Computed values

C16H12Se2 (P21) | HSE06+D3 | mean distance from the Se site to its 2 nearest neighbours: 1.876 Å
N2Se3O2 (C2/c) | rev-vdW-DF2 | mean distance from the Se site to its 2 nearest neighbours: 1.749 Å
AuAgK2Se2 (C2/m) | r2SCAN meta-GGA | mean distance from the Se site to its 2 nearest neighbours: 2.464 Å
SiSe2 (silicon diselenide) (C2) | DFT (PBEsol) | mean distance from the Se site to its 2 nearest neighbours: 2.292 Å